| Formula | Space group | System | Functional | Remark | Result |
|---|---|---|---|---|---|
| Al1 La3 S6 | R3, #146 | - | r²SCAN | - | isotropic shear modulus μ (Hill approximation) 21.88 GPa; VRH Young's modulus 58.59 GPa; excess enthalpy over a mechanical mixture of R$\bar{3}$c La$_2$S$_3$ and R$\bar{3}$c Al$_2$S$_3$ 75.77 meV per atom; Poisson's ratio (Voigt–Reuss–Hill average) 0.339; polycrystalline longitudinal sound velocity 4.659 km s⁻¹; v$_t$ (polycrystal) 2.300 km s⁻¹ |
| Cu2 Ta1(11$\bar{2}$0) surface | P6/mmm, #191 | 6.3 Å thick film | r²SCAN | - | E$_{vac}$ − E$_F$ 4.98 eV |
| Cd2 La2 O2 P1 Sb1 | P4mm, #99 | substitutional F impurity at the O site, 1 out of 8 | GGA-PBEsol | - | substitution energy E$_{sub}$ 0.52 eV |
| Cr3 N7 Ti4 | I4mm, #107 | - | GGA-PBEsol | not the ground state | enthalpy of formation -1.32 eV atom⁻¹ |
| Sc6MoAs2 | P-62m | (10-10) surface, 6.3 Å film | GGA-PBEsol | - | E$_{surf}$ 1.15 J/m^2 |
| Rh2Pd13 | P-1 | (100) surface, 9.0 Å film | r²SCAN | - | avg. NN distance r$_{NN}$ 2.687 Å; film thickness (nucleus to nucleus) 8.534 Å; shortest interatomic contact 2.640 Å |
| Ti2Sn3SSe9 | P1 | Br substituting for Se (site 6 of 9), 1 in 18 | rVV10 | - | lattice parameter a 3.783 Å; unit cell dimension b 7.141 Å; c-axis lattice parameter 14.74 Å; ⟨d⟩ from the doped site to its 3 NNs 3.001 Å; ΔV/V (per-atom volumes) 1.565 % |
| HfNbSnS6 | P312 | sheet, 1 layer | HSE06+D3(BJ) | - | computed electronic band gap 0.00 eV |